First-principles data

| Compound | Symmetry | Method | Static k value |
|---|---|---|---|
| monoclinic Al(SeO₄)F | C2/c, no. 15 | DFT (r2SCAN) | 6 |
| hexagonal Y₃NiAlS₇ | P6₃, no. 173 | r2SCAN and HSE06 | 15 |
| rhombohedral Mn₂InCr₃Se₈ | R3̄m, no. 166 | r2SCAN and HSE06 | 12 |
| monoclinic Tm(OH)₂Cl | P2₁/m, no. 11 | r2SCAN and r2SCAN+rVV10 | 9 |